Simulation summary

HSE06 (partly with r2SCAN force constants) + T-matrix and Boltzmann transport run on wurtzite AlN [P63mc], Li on Al's site, charge -2, no free-carrier scattering, 1e20 defects/cm³ (remark: the same calculation in r2SCAN missed its lab check on dopants that give free carriers; the defect's scattering is probably a little low) finished: in-plane (⊥ c) lattice thermal conductivity at 300 K = 228 W m⁻¹ K⁻¹, lattice contribution to the thermal conductivity in the c direction at 300 K = 206 W m⁻¹ K⁻¹
PBEsol (partly with r2SCAN force constants) + T-matrix and Boltzmann transport run on BN [F-43m], Mg on B's site, charge -1, no free-carrier scattering, 1e20 defects/cm³ (remark: the same calculation in r2SCAN missed its lab check on dopants that give free carriers; the defect's scattering is probably a little low) finished: lattice thermal conductivity at 300 K with a boundary scattering length of 20 nm = 56.7 W m⁻¹ K⁻¹, lattice thermal conductivity at 300 K with a boundary scattering length of 100 nm = 135 W m⁻¹ K⁻¹, lattice thermal conductivity at 300 K with a boundary scattering length of 1000 nm = 242 W m⁻¹ K⁻¹